We ran r2SCAN on HSE06 geometries on a Ni(i) center in sapphire (aluminium oxide) (charge +3, spin 1/2, about Ci symmetry, nucleus: Ni with 6 O at 1.85 to 1.98 Å and 2 Al at 2.27 to 2.28 Å, part of the defect and with the most spin) (remark: transition-metal guests' couplings missed their lab check; the orbital term is left out, and may be large) and found that its axial ⁶¹Ni hyperfine coupling b (A∥ = a + 2b) is -66.3 MHz.